Computed values

Mg1 Pb3 Se2 Te2 [R3m], -1% biaxial strain in the (10-10) plane | GFN1-xTB (tight binding) | strain energy: 1.453 meV atom⁻¹ | mean in-plane stress σ_∥ (positive = tensile): -0.903 GPa
As1 La3 S3 [P21/m], +0.8% uniaxial strain along [001] | MACE-MPA-0+D3(BJ) (machine-learned potential) | strain energy: 0.383 meV atom⁻¹ | axial stress under uniaxial loading (tensile positive): 0.551 GPa
Ru1 Si1 Zr1 [Pnma], +2.4% uniaxial strain along [001] | SevenNet-0 (machine-learned potential) | strain energy: 2.391 meV atom⁻¹ | axial stress under uniaxial loading (tensile positive): 1.914 GPa
F1 I1 Pb1, nanosheet, +2% uniaxial strain in its plane, at right angles to a shortest lattice vector, other dimensions held | LDA | strain energy: 1.748 meV atom⁻¹ | 2D uniaxial stress σ (positive in tension): 0.968 N/m
Ba1 O5 Sr1 Y2 [P-1], -1.5% biaxial strain in the (001) plane | PBEsol | strain energy: 3.813 meV atom⁻¹ | mean in-plane stress σ_∥ (positive = tensile): -2.447 GPa
InTe [Fm-3m], +1.2% uniaxial strain along [111] | PET-OMAD-S (machine-learned potential) | strain energy: 0.490 meV atom⁻¹ | axial stress under uniaxial loading (tensile positive): 0.454 GPa
ordered W0.75Mo0.25O3 [Pmm2], +0.5% biaxial strain in the (010) plane | r2SCAN | strain energy: 0.374 meV atom⁻¹ | mean in-plane stress σ_∥ (positive = tensile): 1.127 GPa
ordered Si0.5Sn0.5 [P4122], +3.6% shear strain between [100] and [001] | GFN1-xTB (tight binding) | strain energy: -7.932 meV atom⁻¹ | shear stress: -0.105 GPa
TaVGe [Imma], -2.4% uniaxial strain along [100] | PET-OMat-S (machine-learned potential) | strain energy: 4.618 meV atom⁻¹ | axial stress under uniaxial loading (tensile positive): -3.723 GPa
hexagonal LiO [P63/mmc], -1.5% biaxial strain in the (10-10) plane | PET-MAD-S 1.6 (machine-learned potential) | strain energy: 2.224 meV atom⁻¹ | mean in-plane stress σ_∥ (positive = tensile): -3.120 GPa
Co2 Fe6 Ni1 Pt3 [Amm2], +2.25% biaxial strain in the (100) plane | PBEsol (remark: doubtful) | strain energy: 6.284 meV atom⁻¹
Au2 Cd1 Ge1 S4 [Pmn21], +0.8% biaxial strain in the (100) plane | r2SCAN | strain energy: 0.312 meV atom⁻¹ | mean in-plane stress σ_∥ (positive = tensile): 0.353 GPa